Calculated properties

DD-RSH-CAM gives an interstitial Pd atom (Pd_i) in polar orthorhombic zirconia a distance from the Pd atom to its nearest neighbour, O (charge +4) of 1.93 Å, a distance from the Pd atom to its nearest neighbour, O (charge +3) of 1.93 Å, a distance from the Pd atom to its nearest neighbour, O (charge +2) of 1.94 Å, a distance from the Pd atom to its nearest neighbour, O (charge +1) of 2.05 Å and a distance from the Pd atom to its nearest neighbour, O (charge 0) of 2.15 Å.
DD-RSH-CAM gives interstitial Pd in anatase TiO2 (space group I41/amd) a distance from the Pd atom to its nearest neighbour, O (charge +4) of 1.93 Å, a distance from the Pd atom to its nearest neighbour, O (charge +2) of 1.98 Å, a distance from the Pd atom to its nearest neighbour, O (charge +1) of 2.12 Å and a distance from the Pd atom to its nearest neighbour, O (charge 0) of 2.11 Å.